First-principles data

Task: estimate the DFT-r2SCAN result for horváthite-(Y) (NaY(CO$_3$)F$_2$).
Answer: effective mass of electrons 2.60 m_0

Task: estimate the r2SCAN+rVV10 result for Mn$_2$TaSe$_6$ (#12).
Answer: average volume per atom 21.9 Å³ per atom

Task: estimate the DFT-r2SCAN result for Pd$_5$Zn$_2$ (#15).
Answer: enthalpy of formation -0.38 eV/atom

Q: What does r2SCAN+U give for Mn$_2$FeV$_3$(PO$_4$)$_6$ (#1)?
A: The mean Bader charge on manganese atoms is 1.64 e, the mean Bader charge on iron atoms is 2.07 e, the mean Bader charge on vanadium atoms is 2.25 e, the mean Bader charge on phosphorus atoms is 3.90 e and the mean Bader charge on oxygen atoms is -1.48 e.

Task: estimate the DFT-r2SCAN result for ScHfAg$_2$Sn$_2$ (#156).
Answer: shear elastic modulus 43.7 GPa, modulus of elasticity 113 GPa, Poisson coefficient 0.30, calculated density 8.96 g/cm³, incompressibility K 89.6 GPa and universal elastic anisotropy (A$_U$) 0.18

Task: estimate the DFT-r2SCAN result for La$_2$Y$_7$ (#162).
Answer: shear elastic modulus 21.1 GPa, modulus of elasticity 52.3 GPa, Poisson coefficient 0.24, calculated density 4.80 g/cm³, incompressibility K 33.9 GPa and universal elastic anisotropy (A$_U$) 1.6

Q: What does DFT-HSE06 give for C$_6$H$_{12}$Ga$_4$O$_{18}$P$_6$ (#2)?
A: The calculated minimum vertical gap between the valence and conduction bands is 6.78 eV and the calculated E$_{gap}$ with SO coupling is 6.71 eV.

Q: What does DFT-r2SCAN give for LiCdPuO5 (C2/c)?
A: The distance to the convex hull is 68 meV per atom, the cohesive energy of the solid is 4.55 eV/atom, the calculated density is 6.53 g/cm³ and the formation enthalpy with spin-orbit coupling is -2.109 eV/atom.

Task: estimate the DFT-r2SCAN result for Ru$_3$Ir (#59).
Answer: free-carrier plasma energy without interband screening 8.26 eV, lowest bare plasma energy over all polarisations 8.01 eV, energy of the lowest plasmon mode 10.49 eV, solar absorptance α$_s$ (opaque) 28 %, fraction of daylight transmitted by a 10-nm-thick film 6 % and hyperbolic bandwidth 0.00 eV

Task: estimate the DFT-r2SCAN result for Sc$_3$Mg$_2$Zr$_3$ (#71).
Answer: D(E$_F$) 0.60 per eV per atom

Q: What does r2SCAN+rVV10 give for YScSe$_3$ (#146)?
A: The effective mass of electrons in the (001) plane is 1.1 m_0 and the conduction-band effective mass along c is 4.5 m_0.

Task: estimate the DFT-r2SCAN result for AgTiTeO$_6$ (#15).
Answer: distance to the convex hull 28 meV per atom, cohesive energy of the solid 4.55 eV/atom, calculated density 5.64 g/cm³ and formation enthalpy with spin-orbit coupling -1.556 eV/atom

Task: estimate the DFT-r2SCAN result for CsTlHg$_2$F$_8$ (#10).
Answer: average volume per atom 18.3 Å³ per atom

Q: What does DFT-r2SCAN give for Cs$_2$(OH)F (#11)?
A: The electron effective mass for density of states calculations is 0.43 m_0, the N$_c$ at 300 K is 7e+18 cm^-3, the energy separation between the two lowest conduction bands is 0.47 eV, the m$_h$ is 9.1 m_0, the density of states effective mass of holes is 13 m_0 and the effective density of states at the valence band edge at 300 K is 1.1e+21 cm^-3.

Q: What does DFT-r2SCAN give for Cu$_4$ZrSe$_4$ (#121)?
A: The effective mass of electrons is 0.52 m_0.

Q: What does DFT-r2SCAN give for Zr$_2$VAg (#123)?
A: The ⟨V$_{Bader}$⟩(Zr) is 18.0 Å^3, the ⟨V$_{Bader}$⟩(V) is 18.6 Å^3 and the ⟨V$_{Bader}$⟩(Ag) is 23.8 Å^3.

Task: estimate the r2SCAN+U result for KNiGa2(PO4)3·2H2O (C2/c).
Answer: number of 3p electrons per potassium atom in filled states 6.0, barycentre of the filled part of the K 3p band referenced to the valence band edge E$_v$ -11.43 eV, number of 3d electrons per nickel atom in filled states 8.2, barycentre of the filled part of the Ni 3d band referenced to the valence band edge E$_v$ -2.04 eV, number of 4s electrons per gallium atom in filled states 0.5 and barycentre of the filled part of the Ga 4s band referenced to the valence band edge E$_v$ -7.69 eV

Task: estimate the r2SCAN+U+rVV10 result for Cs3RbCr2Br9 (P-3m1).
Answer: effective mass of electrons in the (001) plane 0.92 m_0 and conduction-band effective mass along c 1.5 m_0

Task: estimate the DFT-r2SCAN result for TaPd$_9$In$_2$ (#123).
Answer: mean Bader charge on tantalum atoms 1.65 e, mean Bader charge on palladium atoms -0.36 e and mean Bader charge on indium atoms 0.81 e

Q: What does r2SCAN+U+rVV10 give for TlCo$_2$Br$_6$ (#15)?
A: The average volume per atom is 30.6 Å³ per atom.

Q: What does r2SCAN+rVV10 give for Ba$_4$CaPo$_5$ (#166)?
A: The enthalpy of formation is -1.80 eV/atom.

Task: estimate the DFT-r2SCAN result for Pd3Ag (Cmmm).
Answer: average volume per atom 15.4 Å³ per atom

Task: estimate the DFT-r2SCAN result for MgRuPtGa (#47).
Answer: (ρλ)_max (worst transport axis) 20.8 ×10⁻¹⁶ Ω m²

Q: What does DFT-r2SCAN give for LaY2RhAl3Si2 (Amm2)?
A: The free-carrier plasma energy without interband screening is 2.65 eV, the lowest bare plasma energy over all polarisations is 2.45 eV, the energy of the lowest plasmon mode is 14.72 eV, the solar absorptance α$_s$ (opaque) is 50 %, the fraction of daylight transmitted by a 10-nm-thick film is 19 % and the hyperbolic bandwidth is 0.00 eV.